Computed values

We ran r²SCAN on a Mg-on-Ca substitution (Mg_Ca) (site 1 of 2) in Ca2CrN3 (space group P-1) (1 out of 12) and found that its calculated widest gap near the Fermi level is 0.983 eV and its calculated gap between filled and empty levels is 0.983 eV.

We ran r²SCANh on a neutral O vacancy (site 1 of 3) in NaMnSi2O6 (space group C2/c) (40-atom cell) and found that its calculated widest gap near the Fermi level is 1.501 eV, its calculated gap between filled and empty levels is 1.501 eV, its net spin moment of the cell is 16 μB and its largest spin moment on one atom is 4.116 μB.

When InAl2As2Sb(100) surface (space group I-4m2) (t_film = 10.6 Å) is calculated with PBEsol, the electron affinity is 4.39 eV.

When a neutral In vacancy (next to 3 P and 1 Sb) in In4P2AsSb (space group P3m1) (32-atom cell, from the pure elements) is calculated with r²SCAN (remark: doubtful), the defect formation energy is 3.43 eV.

We ran r²SCAN on the (100) surface of CaNiPN (space group P4/nmm) (7.2 Å film) and found that its mean distance to the nearest neighbour is 1.942 Å, its distance between the film's outermost nuclei is 5.579 Å and its shortest distance between two atoms is 1.609 Å.

When Cu2SnTe3 (space group Cm) is calculated with HSE06, the density of states within about 0.4 eV of the Fermi level is 0.049 states/eV per atom.

When a Sc-on-Ga substitution (Sc_Ga) in alpha-Ga2O3 (space group R-3c) (1 out of 16) is calculated with r²SCAN, the calculated widest gap near the Fermi level is 3.681 eV and the calculated gap between filled and empty levels is 3.681 eV. In the lab, undoped Ga2O3 (α, corundum, R-3c) shows a band gap of 5.1 eV.

We ran MACE-MPA-0 (machine-learned potential) on a Fe-on-vanadium substitution (Fe_V) in ZrVN2 (space group I41/amd) (1 out of 8) (remark: not the ground state) and found that its substitution energy is 1.83 eV.

When Al3As2Sb (space group P63mc) is calculated with PBEsol, the energy of formation is -0.29 eV/atom.

When an In-on-Mo substitution (In_Mo) in ZrMo2VS8 (space group Imm2) (1 out of 4) is calculated with r²SCAN, the density of states within about 0.4 eV of the Fermi level is 0.433 states/eV per atom, the spin polarisation near the Fermi level is 28.82 %, the net spin moment of the cell is 2.054 μB and the largest spin moment on one atom is 1.075 μB.

When Sc4AgZn (space group P4/mmm) is calculated with r²SCAN+rVV10, the calculated band gap is 0.00 eV.

When Cd3SnS2Te2 (space group Pmm2) is calculated with r²SCAN, the lattice constant a is 4.139 Å, the lattice constant b is 5.834 Å, the lattice constant c is 8.319 Å, the density is 6.409 g/cm³, the mean distance to the nearest neighbour is 2.826 Å and the mean distance from Te to its 6 nearest neighbours is 3.027 Å.

We ran r²SCAN on CsCuSe (space group Cmcm) and found that its volume is 36.8 Å³/atom.

We ran MS0 on the (110) surface of Ti2CrAg (space group P4/mmm) (4.3 Å film) and found that its work function is 4.03 eV.

When LiAgUF8 (space group I-4m2) is calculated with HISS, the highest zone-centre vibration of the computed cell is 609.9 cm⁻¹.

We ran vdW-DF2 on a Bi-on-Sb substitution (Bi_Sb) in LaAuSb (space group P63/mmc) (1 out of 12) (remark: doubtful: it includes the strain energy of another functional's geometry) and found that its substitution energy is 0.35 eV.

When a neutral Se vacancy (site 1 of 3) in V2Se3 (space group C2/m) (30-atom cell) is calculated with r²SCAN (remark: doubtful), the density of states within about 0.4 eV of the Fermi level is 0.429 states/eV per atom, the spin polarisation near the Fermi level is -0.01 %, the net spin moment of the cell is 7.884 μB and the largest spin moment on one atom is 2.011 μB.

We ran HSE06+D3(BJ) on a Sn-on-Sb substitution (Sn_Sb) in In3SbTe6 (space group P21/m) (1 out of 4) and found that its substitution energy is -0.26 eV.

We ran HSE06 on Sc2Ti2Sn2O(100) surface (space group I4/mmm) (t_film = 10.3 Å) and found that its work function is 3.78 eV.

When a Zr-on-Ti substitution (Zr_Ti) (next to 6 V) in Ti5V7 (space group P-3m1) (1 out of 15) is calculated with PET-OMat-S (machine-learned potential), the substitution energy is 0.39 eV.

When Ru4IrNiAl4(110) surface (space group P4mm) (t_film = 4.1 Å) is calculated with SevenNet-0 (machine-learned potential), the surface energy is 2.02 J/m2.

We ran vdW-DF-cx on a neutral O vacancy defect (Vac_O) (next to 1 Ir and 1 W) in IrWO5 (space group Amm2) (28 atoms per supercell) and found that its density of states within about 0.4 eV of the Fermi level is 0.340 states/eV per atom.

When Hf3TaSiGe (space group Aem2) is calculated with PBEsol, the volume is 17.8 Å³/atom.

When a neutral Ni vacancy (site 3 of 3) in Y2Ni4ZnAs3 (space group P-4m2) (30-atom cell) is calculated with r²SCAN, the density of states within about 0.4 eV of the Fermi level is 0.557 states/eV per atom.

When Y6Ge2SbSe3 (space group P-1) is calculated with PBEsol, the density of states within about 0.4 eV of the Fermi level is 0.235 states/eV per atom.

We ran PBEsol on the (110) surface of Sr4Mg3Zn2 (space group C2/m) (8.5 Å film) and found that its work function is 2.68 eV.

When Hf3PTe3(010) surface (space group P21/m) (t_film = 5.7 Å) is calculated with r²SCAN+SOC, the density of states within about 0.2 eV of the Fermi level is 0.362 states/eV per atom.

When the (010) surface of KRuPb2O6 (space group P21/c) (9.4 Å film) is calculated with PBEsol, the net moment is 0.12 μB/atom.

When Ba2SnBi2(001) surface (space group Immm) (t_film = 5.1 Å) is calculated with HSE06, the work function is 1.86 eV.

When YTi2Al4(100) surface (space group I4/mmm) (t_film = 3.4 Å) is calculated with HSE06, the density of states within about 0.2 eV of the Fermi level is 0.866 states/eV per atom.

We ran vdW-DF2 on Ag8In(100) surface (space group I4/mmm) (t_film = 4.3 Å) (remark: doubtful) and found that its work function is 4.30 eV.

When Sr2Pt4Ga3Bi (space group C222) is calculated with r²SCAN, the density of states within about 0.4 eV of the Fermi level is 0.414 states/eV per atom.